{"compound": "Ag8 Al5 F28 K2 Mn1", "space_group": "P2/m", "method": "r²SCAN+rVV10", "remark": "the magnetic order is undecided", "largest atomic magnetic moment [μ_B]": 3.30, "μ_0M_s [T]": 0.08, "FM stabilisation energy against the most favourable competing order [meV per magnetic atom]": 0.0}
{"compound": "Al1 C1 Li1", "space_group": "P4/nmm", "system": "no spin", "method": "r2SCAN meta-GGA", "heat of formation [eV per atom]": -0.18}
{"compound": "YSn4", "space_group": "I4/m", "system": "(310) surface", "method": "r2SCAN meta-GGA", "remark": "perhaps lowered by a distortion", "E_surf [J/m^2]": 0.51}
{"compound": "Au15 Cs4 Cu21", "space_group": "P-3m1", "method": "r²SCAN+rVV10", "heat of formation [eV per atom]": 0.00}
{"compound": "W7Re2B4C7", "space_group": "Pmm2", "method": "r2SCAN meta-GGA", "ρ [g/cm³]": 14.81, "formation energy ΔEcp relative to the most competing phases [meV/atom]": 32, "atomisation energy per atom [eV per atom]": 7.68, "N(EF) [per eV per atom]": 0.18}
{"compound": "Tc5CoIr2", "space_group": "Amm2", "method": "r2SCAN meta-GGA", "heat of formation [eV per atom]": -0.18}
{"compound": "N3 W1 Y1", "space_group": "C2/c", "method": "HSE06 hybrid DFT", "computed smallest direct band-gap energy Eg,dir [eV]": 3.51, "computed band gap in the presence of spin-orbit coupling [eV]": 3.33, "ρ [g/cm³]": 6.86, "formation energy ΔEcp relative to the most competing phases [meV/atom]": 24}
{"compound": "Ag1 Cu1 Ga2 O4", "space_group": "P-6m2", "method": "HSE06 hybrid DFT", "computed smallest direct band-gap energy Eg,dir [eV]": 3.01, "computed band gap in the presence of spin-orbit coupling [eV]": 1.63}
{"compound": "B36 Cd2 Hf6 Hg4 Sc15", "space_group": "C2/m", "system": "species: O2", "method": "r2SCAN meta-GGA", "negative of the reaction energy for O2 uptake [eV per molecule]": 11.41, "first-step O2 uptake by mass [%]": 1.6}
{"compound": "Cr1 Hg2 V6", "space_group": "I4/mmm", "method": "r²SCAN, with faces that a learned potential relaxed and DFT didn't", "E_form of a 5 nm particle from MLFF-relaxed slabs not re-relaxed in DFT [eV per atom]": 0.296}
{"compound": "Sr5Rh6Ga6", "space_group": "Im-3m", "system": "(211) surface", "method": "r2SCAN meta-GGA", "E_surf [J/m^2]": 0.69}
{"compound": "Hf1 N2 Y1", "space_group": "P4/mmm", "method": "r2SCAN meta-GGA", "ρ [g/cm³]": 9.49, "formation energy ΔEcp relative to the most competing phases [meV/atom]": 69, "atomisation energy per atom [eV per atom]": 6.92, "N(EF) [per eV per atom]": 0.20}